Computed values

A neutral Al-on-Cr antisite in CrAl7 (Fm-3m) (32-atom cell) was studied in revTPSS, where its density of states within about 0.4 eV of the Fermi energy equals 0.444 states/eV per atom, its spin polarization near the Fermi level equals -3.06 %, its M_tot per cell equals 9.681 μ_B and its maximum spin magnetic moment on a single atom equals 2.907 μ_B.
Within r2SCAN+SOC, Na substituting for Ca in Ca2CuO3 (Immm) (1 in 10) is found to have a density of states within about 0.4 eV of the Fermi energy of 0.096 states/eV per atom.
Within LDA, ZrCuAl (P6̄m2) is found to have a density of states within about 0.4 eV of the Fermi energy of 0.612 states/eV per atom.
S substituting for P in CrP (P-6m2) (25% S) was studied in HSE06, where its density of states within about 0.4 eV of the Fermi energy equals 0.317 states/eV per atom.
Within N12, a cadmium substitutional on zinc (CdZn) in ScCo₂ZnGe₂ (P3̄m1) (1 in every 6 substituted) is found to have a density of states within about 0.4 eV of the Fermi energy of 0.695 states/eV per atom.
A neutral silicon vacancy defect (VSi) (next to 4 Ge) in Si₄CGe₃ (P4̄m2) (64-atom supercell) was studied in HSE06, where its density of states within about 0.4 eV of the Fermi energy equals 0.037 states/eV per atom.
Zr7TiN8 (P4/mmm) was studied in SG4, where its density of states within about 0.4 eV of the Fermi energy equals 0.344 states/eV per atom.
A neutral interstitial carbon atom (Cᵢ) in Ti₃Cu (Pm3̄n) (32-atom supercell) was studied in r2SCAN, where its density of states within about 0.4 eV of the Fermi energy equals 1.028 states/eV per atom.
Ir₂Ni (Pnma) was studied in HSE06, where its density of states within about 0.4 eV of the Fermi energy equals 0.909 states/eV per atom.
Ga₇FeN (I4mm) was studied in r2SCAN, where its density of states within about 0.4 eV of the Fermi energy equals 0.419 states/eV per atom, its spin polarization near the Fermi level equals -27.94 % and its maximum spin magnetic moment on a single atom equals 2.935 μ_B.
Within r2SCAN+rVV10, Ga substituting for Si (next to 6 Cr and 4 Si) in Cr3Si4 (I4/mmm) (1 in 20) is found to have a density of states within about 0.4 eV of the Fermi energy of 0.344 states/eV per atom.
BaSrMgPd (R3m) was studied in revTPSS, where its density of states within about 0.4 eV of the Fermi energy equals 0.784 states/eV per atom.
An indium substitutional on germanium (InGe) in CaRh₆Ge₃Sb (P6̄m2) (1 in every 9 substituted) was studied in r2SCAN, where its density of states within about 0.4 eV of the Fermi energy equals 0.396 states/eV per atom.
A gold substitutional on platinum (AuPt) (site 1 of 3) in La₂Pt₄Al₃Si (P4̄m2) (1 in every 16 substituted) was studied in PBEsol, where its density of states within about 0.4 eV of the Fermi energy equals 0.602 states/eV per atom.
Within r2SCAN, a molybdenum substitutional on vanadium (Mo_V) in Cu3Au-type VIr₃ (1 in every 8 substituted) is found to have a density of states within about 0.4 eV of the Fermi energy of 0.596 states/eV per atom.
Within MGGAC, LaRh6Sn4 (P-6m2) is found to have a density of states within about 0.4 eV of the Fermi energy of 0.461 states/eV per atom.